DFT results

| formula | theory | remark | thermochemical threshold energy at 0 K [eV] |
|---|---|---|---|
| dissociative (e,2e) reaction of gas-phase ZrOI2 leading to neutral ZrI2 and the O⁺ ion | CCSD(T)//ωB97X-D3(BJ) | not checked against measurements; a large triples correction | 21.25 |
| the gas-phase dissociative ionization e⁻ + AgCl(C2H4) → AgCl⁺ + C2H4 + 2 e⁻ | PBE0-D3(BJ)//ωB97X-D3(BJ) | not checked against measurements | 11.06 |